DFT results

| crystal | space group | case | theory | remark | result |
|---|---|---|---|---|---|
| Ga-Zn-O in the amorphous phase (Ga:Zn at. ratio 2:1) | - | O atom (bonded to 2 Ga and 1 Zn at 1.82 to 1.96 Å), undefected host, quenched structure no. 3 | r²SCAN | such values missed their lab check; a learned potential made the glass | NQCC C_Q for ¹⁷O 5.89 MHz; quadrupolar asymmetry 0.45 |
| Si(111) with one H on each top Si atom | - | etch step (*Si)2SiI2 + I(g) → (*Si)SiI3 + *Si• (I• breaking the Si-Si back bond; once the site has reacted with 1 HI), cell area 1.15 nm² | RPBE//r2SCAN+rVV10 | not checked against measurements; without the halogen atom's spin-orbit coupling | adsorption energy before reaction (negative if bound) -0.28 eV |
| initially clean Rh(111) after adsorption of 16.1 F atoms per nm² | - | removal of one surface atom as RhF(g), cell area 0.75 nm² | RPBE//r2SCAN+rVV10 | not checked against measurements; a rebuilt layer, which a real surface needn't reach; an upper bound; r2SCAN+rVV10's magnetism here may be an artefact | minimum removal energy over the sites sampled, any ligands coming from the surface 3.72 eV |
| alpha-quartz GeO<sub>2</sub> | P3<sub>1</sub>21, no. 152 | vanadium in an interstitial position, in the lowest-energy configuration along its migration path | r²SCAN | a rival form or path lies close; the supercell may bias an open shell's anisotropy; not checked against measurements | lowest principal value of the defect elastic dipole, q = +2, Fermi energy at the valence-band maximum (expansion positive) 0.4 eV; intermediate principal value of the elastic dipole tensor (positive = expansive) for charge state +2, Fermi level at the VBM 2.9 eV; largest principal value of the elastic dipole tensor in charge state +2 with the Fermi level at the VBM (positive for lattice expansion) 6.3 eV |
| In-Ga-O in the amorphous phase (In:Ga at. ratio 1:5) | - | Ga atom (bonded to 4 O; 2.74 Å from the defect) at an O vacancy holding one H (charge +1; as H on metal; the missing O was bonded to 1 In and 2 Ga; nearest metals Ga at 1.7 Å, In at 2.2 Å, Ga at 2.8 Å, Ga at 3.0 Å and Ga at 3.3 Å) | HSE06 on r2SCAN geometries | such values missed their lab check; a learned potential made the glass; includes a lasting rearrangement of the glass | nuclear quadrupole coupling constant C_Q of ⁷¹Ga 25.4 MHz |
| bare Pd(111) | - | C atom (in C5MoO5; bonded to O and Mo, and to Pd of the surface; one of 3 alike) of reacted Mo(CO)6 (split into C5MoO5 (on Pd) and CO (on Pd)), coverage 0.95 per nm² | RPBE ΔSCF on r2SCAN+rVV10 geometries | not checked against measurements; other products may be lower | C 1s core-level shift (work function of the adsorbate-free surface added) with respect to C bound to O and Mo in gaseous molybdenum hexacarbonyl -2.74 eV |
| the gas-phase protolysis Al(CH3)2Cl + CH3C(O)OH → Al(CH3C(O)O)(CH3)2 + HCl | - | - | transition-state theory with Eckart tunneling on PBE0-D3(BJ)//ωB97X-D3(BJ) | the same calculation in ωB97M-V missed its lab check on rates; overstated, as the saddle lies below the reactants | log10 k at 100 °C (high-pressure limit, k in cm³ molecule⁻¹ s⁻¹) -12.3; log10 k at 200 °C (high-pressure limit, k in cm³ molecule⁻¹ s⁻¹) -12.8; log10 k at 300 °C (high-pressure limit, k in cm³ molecule⁻¹ s⁻¹) -13.0; log10 k at 400 °C (high-pressure limit, k in cm³ molecule⁻¹ s⁻¹) -13.2 |
| CaTiO<sub>3</sub> (perovskite, 8 f.u. cell, 2 Nd in place of Ca, 2 Al in place of Ti) | - | single quasirandom supercell, fully relaxed at zero pressure, Pm phase, pseudocubic lattice parameters a ≤ b ≤ c | PBEsol on r2SCAN+rVV10 geometries | not checked against measurements | site-averaged aa component of the O Born effective charge tensor -2.89 e; average Born effective charge of O along the b axis -2.85 e; average Born effective charge of O along the c axis -2.87 e |
| OH-terminated α-cristobalite SiO<sub>2</sub>(101) with 4.9 single Si-OH groups per nm² | - | band of the twist of CH2 bonded to two C (mixed with the rock of CH3 bonded to C; one mode per cell) at the reacting site before the step O-Ru(EtCp)* + N2H4 → O-Ru(NHNH2)* + EtCpH (earlier: Ru(EtCp)(dmpd) binds at O-H and loses dmpd as Hdmpd; dmpd = 2,4-dimethylpentadienyl), simulation cell of 1.6 nm² | PBEsol | not checked against measurements; another conformer than in r2SCAN+rVV10; rough, from few k-points | in-plane infrared intensity I<sub>x</sub> + I<sub>y</sub> per cell 3.4 km/mol |
| elementary step Ir(cyclo[CCHCHCHCH])(C<sub>2</sub>H<sub>4</sub>)<sub>2</sub>(ads) → Ir(C<sub>2</sub>H<sub>4</sub>)<sub>2</sub>(ads) + cyclo[CCHCHCHCH](ads) on the Ir(111) surface | - | - | harmonic transition-state theory on RPBE//rev-vdW-DF2 | an adsorbate's ring lies on the surface, and has nearly left its metal; the saddle has no imaginary mode on a rigid slab; the saddle is mainly another motion than the bond's breaking | log10 of the forward rate coefficient in s⁻¹ at 200 °C 6.7; log10 of the forward rate coefficient in s⁻¹ at 300 °C 8.0; log10 of the forward rate coefficient in s⁻¹ at 400 °C 8.9 |
| OH-terminated wurtzite ZnO(0001) (5.6 bridging OH nm⁻²) | - | band of the bend of OH bonded to three Zn (mixed with the bend of OH bonded to Mo and Zn; Mo-O stretch of OH bonded to Mo and Zn; the lower in wavenumber of 2 such; one mode per cell) at the reacting site after the step O-H* + MoO2Cl2 → O-MoO2Cl* + HCl, simulation cell of 1.1 nm² | r2SCAN+rVV10 | such values missed their lab check in r2SCAN+rVV10; the slab has an unscreened polarization field; the product may have lower forms | harmonic frequency 502 cm-1 |
| bare TiN(100) | - | etch step O3(g) → O (on 1 Ti) + O2 (on 2 Ti) (O3 breaking its O-O bond), 1.16 nm² cell | rev-vdW-DF2//r2SCAN+rVV10 | not checked against measurements | adsorption energy before reaction (negative if bound) -4.36 eV; energy of reaction, separated reactants to product -7.13 eV |